DFT results

Q: What does r2SCAN give for the (30-31) surface of HfTi3 (P63/mmc)?
A: The work function is 3.9 eV.

Q: What does r²SCAN+rVV10 give for a (110)-oriented CuTe3 surface (Im-3m)?
A: The work function is 4.7 eV.

Q: What does PBEsol give for a (21-30)-oriented Ta2IrAl3 surface (P63/mmc)?
A: The work function is 4.1 eV.

Task: estimate the PBEsol result for a (101)-oriented HfBeGa2 surface (P4/mmm).
Answer: work function 4.2 eV

Q: What does r2SCAN give for a (001)-oriented KCu4S3 surface (P4/mmm)?
A: The work function is 1.7 eV.

Task: estimate the r2SCAN result for a (310)-oriented Mo3Ir surface (Pm-3n).
Answer: work function 4.4 eV

Task: estimate the r2SCAN result for a (110)-oriented Nb6PtAl surface (Pm-3).
Answer: work function 4.0 eV

Q: What does r2SCAN give for the (331) surface of Dy2RhAg (Fm-3m)?
A: The work function is 3.2 eV.